Simulation summary

r2SCAN on HSE06 geometries gives the In-Cd pair ($\mathrm{In_{Ga}}$–$\mathrm{Cd_{Ga}}$) in wurtzite GaN (space group P6$_3$mc, no. 186) (charge +1, spin 1, about C1 symmetry, nucleus: N with 3 Ga at 1.94 to 1.96 Å and 1 Cd at 2.19 Å, with the most spin) a C$_Q$(¹⁴N) of 1.16 MHz and a net unpaired spin inside the atomic Voronoi polyhedron of 0.297 electrons.